Computed values

When CdPTe₃ (C2/m, no. 12) (uniaxial strain ∥ [100]: -1.5%) is calculated with PET-OMAD-S+D3(BJ) (machine-learned potential), the ΔE vs. the undeformed cell is 1.132 meV/atom and the σ_uniaxial (tensile > 0) is -0.841 GPa. When Sn₂Ge₂SSe₃ (R-3m, no. 166) (+0.8% (0001) biaxial strain) is calculated with LDA, the ΔE vs. the undeformed cell is 0.766 meV/atom and the average in-plane normal stress (+ tensile, − compressive) is 0.763 GPa. We ran SevenNet-0 (machine-learned potential) on aluminum (-3.6% biaxial strain in (110), no Poisson relaxation) and found that its ΔE vs. the undeformed cell is 26.86 meV/atom and its average in-plane normal stress (+ tensile, − compressive) is -7.961 GPa. We ran PBEsol on Nb₂CN (R-3m, no. 166) (-0.75% (0001) biaxial strain) (remark: doubtful) and found that its ΔE vs. the undeformed cell is 2.027 meV/atom. We ran GFN1-xTB (tight binding) on ordered Mo₀.₂₅W₀.₇₅S₂ (R3m, no. 160) (-2.25% (0001) biaxial strain) and found that its ΔE vs. the undeformed cell is 12.79 meV/atom and its average in-plane normal stress (+ tensile, − compressive) is -5.567 GPa. When AlNi₂Ag (P3m1, no. 156) (-2.4% (10-10) biaxial strain) is calculated with MACE-MPA-0 (machine-learned potential), the ΔE vs. the undeformed cell is 10.54 meV/atom and the average in-plane normal stress (+ tensile, − compressive) is -5.293 GPa. When C₂SiN₄ (Cc, no. 9) (under +0.75% shear between [010] and [001]) is calculated with MACE-MPA-0 (machine-learned potential), the ΔE vs. the undeformed cell is 0.127 meV/atom and the shearing stress is 0.702 GPa. We ran PET-OMat-S (machine-learned potential) on AlGaNi₈Y₂ (Cmmm, no. 65) (+0.5% (010) biaxial strain) and found that its ΔE vs. the undeformed cell is 0.591 meV/atom and its average in-plane normal stress (+ tensile, − compressive) is 1.319 GPa. We ran CHGNet 0.3.0 (machine-learned potential) on Bi₂RbCsF₈ (P2/m, no. 10) (+0.5% (010) biaxial strain) and found that its ΔE vs. the undeformed cell is 0.196 meV/atom and its average in-plane normal stress (+ tensile, − compressive) is 0.332 GPa. We ran LDA on TaInS₂Se₂ (Pm, no. 6) (+1% biaxial strain in (100), no Poisson relaxation) and found that its ΔE vs. the undeformed cell is 1.290 meV/atom and its average in-plane normal stress (+ tensile, − compressive) is 0.976 GPa. When Al₄CoIr (Cmmm, no. 65) (uniaxial strain ∥ [100]: +1.5%) is calculated with MACE-MPA-0 (machine-learned potential), the ΔE vs. the undeformed cell is 3.148 meV/atom and the σ_uniaxial (tensile > 0) is 4.160 GPa. We ran SevenNet-l3i5 (machine-learned potential) on Zr₂PbSnO₆ (Pmm2, no. 25) (uniaxial strain ∥ [010]: +0.75%) and found that its ΔE vs. the undeformed cell is 0.373 meV/atom and its σ_uniaxial (tensile > 0) is 1.057 GPa. When a nanosheet of Sn₃TaSe₈ (strained +3% along both in-plane axes) is calculated with PBEsol, the ΔE vs. the undeformed cell is 16.69 meV/atom and the mean in-plane stress (σ_xx + σ_yy)/2 (negative in compression) is 2.015 N/m. When a sheet of PbO (-2% biaxial strain in its plane) is calculated with SevenNet-0 (machine-learned potential), the ΔE vs. the undeformed cell is 6.055 meV/atom and the mean in-plane stress (σ_xx + σ_yy)/2 (negative in compression) is -1.240 N/m. We ran PET-MAD-S 1.6 (machine-learned potential) on SnMg₂GeN₄ (Pc, no. 7) (uniaxial strain ∥ [001]: -1%) and found that its ΔE vs. the undeformed cell is 0.831 meV/atom and its σ_uniaxial (tensile > 0) is -1.994 GPa. When MoWPb₂O₈ (I-4, no. 82) (-1.5% (100) biaxial strain) is calculated with PET-OMat-S (machine-learned potential), the ΔE vs. the undeformed cell is 1.632 meV/atom and the average in-plane normal stress (+ tensile, − compressive) is -1.134 GPa.